Computed values

- YHfIr$_2$ (P4/mmm, no. 123): LDA formation energy from the elements -0.85 eV per atom
- Nb$_2$AsP (Pc, no. 7): GGA-PBEsol formation energy from the elements -0.92 eV per atom
- Mg$_2$ZrCu$_4$Ge (P4/mmm, no. 123): HSE formation energy from the elements -0.04 eV per atom
- LiNbF$_6$ (C2/m, no. 12): r²SCAN formation energy from the elements -3.38 eV per atom